* antipolar o-ZrO2 (011) film (Pbca, freestanding, 8 cation layers thick), indexed on a 10.1 × 5.3 × 5.1 Å cell, with 6 H2O taken up on each face per 74 Å² cell: r2SCAN+rVV10 (remark: not checked against measurements) surface stress along the cell's 7.32 Å edge (positive if tensile) 0.96 N/m, surface stress perpendicular to the cell's 7.32 Å edge (positive if tensile) 0.49 N/m, magnitude of the shear surface stress along the cell's 7.32 Å edge 0.40 N/m